Formula; Space group; System; Theory; Remark; Result
KTl; P63/mmc; Pb substituting for Tl (site 1 of 2), 1 in 16; vdW-DF2; -; theoretical energy gap between occupied and unoccupied states 0.000 eV
W4STe7; P1; Mo substituting for W (site 1 of 4), 1 in 8; LDA; doubtful: it includes the strain energy of another functional's geometry; substitution energy -0.54 eV
K₂PtBr₄; No. 123; S on the Br site (S_{Br}), 1 in 16; BLYP; doubtful; theoretical maximum gap around the Fermi energy 1.077 eV
HfPt₆Ga; No. 123; neutral Pt vacancy (V_{Pt}) (next to 4 Ga and 8 Pt), 32-atom cell, from the pure elements; r2SCAN+SOC; doubtful: it includes the strain energy of another functional's geometry; energy of formation 1.26 eV
Sc₂S; No. 186; neutral Sc vacancy (V_{Sc}) (site 2 of 2), 24-atom cell; r2SCAN; -; "average outward displacement of the defect's nearest neighbors -0.014 Å; maximum atomic displacement in the host lattice 0.121 Å"
BaO₆Br₂; No. 15; neutral Br vacancy (V_{Br}), 36-atom cell; PBEsol; -; "net spin magnetic moment per cell 1 μB; largest local spin magnetic moment μ_spin 0.305 μB"
MgScPt₄Si₂; No. 38; Au on the Pt site (Au_{Pt}) (site 2 of 2), 1 in 12; HSE06; -; density of states within about 0.4 eV of the Fermi energy 0.207 states/eV per atom
Y₃TaO₇; No. 2; Cl on the O site (Cl_{O}) (site 1 of 7), 1 in 28; BEEF-vdW; -; "net spin magnetic moment per cell 1 μB; largest local spin magnetic moment μ_spin 0.576 μB"
Nb2Ru6B; Fm-3m; -; PBEsol; without LO-TO splitting; highest-frequency Γ mode without LO–TO splitting 684 cm^-1
ZrNbNiP (010) surface; No. 11; 8.9 Å film; LDA; doubtful: it includes the strain energy of another functional's geometry; surface energy 2.62 J/m^2
BiAlTe₃ (110) surface; No. 11; 11.1 Å film; HISS+SOC; doubtful: it includes the strain energy of another functional's geometry; surface energy 0.14 J/m^2
YOs₂Si₂ (100) surface; No. 139; 6.2 Å film; r2SCAN; -; theoretical VBM–CBM gap 0.00 eV
V₄N₃; No. 139; -; r2SCAN; -; "lattice constant a 4.061 Å; unit-cell parameter c 7.960 Å"
IrNi₂; No. 139; Pt on the Ir site (Pt_{Ir}), 5.88% Pt; PBEsol; -; "lattice constant a 2.617 Å; unit-cell parameter c 10.27 Å; average distance from the impurity site to the 12 nearest atoms 2.590 Å; volume change per atom 0.102 %"
Sr₂RhGa; No. 160; -; r2SCAN; -; density of states within about 0.2 eV of the Fermi energy 0.674 states/eV per atom
CoCu₂Al₃ (112̄0) surface; No. 156; 8.2 Å film; r2SCAN; -; magnetization M 0.22 μ_B/atom